{"formula": "c-silicon", "case": "(C_i + Ga_Si) complex, charge 0, spin 1/2, about C2v symmetry, nucleus: Si with 4 Si at 2.33 to 2.36 Å, 3.23 Å from the atom with the most spin, mean of 4 alike", "xc": "DD-PBE0 on HSE06 geometries", "net unpaired spin inside the atomic Voronoi polyhedron [electrons]": 0.034}
{"formula": "4H-silicon carbide", "case": "(V_C + Ti_Si) complex, 4H polytype, charge +1, spin 1/2, on the hexagonal site of C and the quasi-cubic site of Si, about Cs symmetry, nucleus: Si with 4 C at 1.88 to 1.93 Å, 4.79 Å from the atom with the most spin", "xc": "r²SCAN on HSE06 geometries", "net unpaired spin inside the atomic Voronoi polyhedron [electrons]": 0.019}
{"formula": "α-quartz silicon dioxide", "sg": "P3_221", "case": "(Cu_i + B_Si) complex, charge -1, spin 1/2, about C2 symmetry, nucleus: Si with 4 O at 1.65 to 1.71 Å and 1 Cu at 2.34 Å, 2.34 Å from the atom with the most spin", "xc": "DD-PBE0 on HSE06 geometries", "remark": "this charge is never the stable one", "net unpaired spin inside the atomic Voronoi polyhedron [electrons]": 0.248}
{"formula": "monoclinic hafnia", "sg": "P2_1/c", "case": "(V_O + La_Hf) complex, charge -2, spin 1/2, on the O site with 3 Hf at a mean 2.08 Å, about C1 symmetry, nucleus: Hf with 6 O at 2.03 to 2.31 Å, 3.24 Å from the atom with the most spin", "xc": "HSE", "net unpaired spin inside the atomic Voronoi polyhedron [electrons]": 0.013, "local s-channel spin population (PAW-sphere projection) [electrons]": -0.001, "Nd↑ − Nd↓ in the atom's PAW sphere [electrons]": 0.002}
{"formula": "β-silicon nitride", "case": "N_Si defect, charge 0, spin 1/2, about C1 symmetry, nucleus: Si with 4 N at 1.71 to 1.83 Å, 3.0 Å from the atom with the most spin", "xc": "HSE", "net unpaired spin inside the atomic Voronoi polyhedron [electrons]": 0.007, "local s-channel spin population (PAW-sphere projection) [electrons]": 0.001, "p-orbital spin population in the atom's PAW sphere [electrons]": 0.003, "Nd↑ − Nd↓ in the atom's PAW sphere [electrons]": 0.001}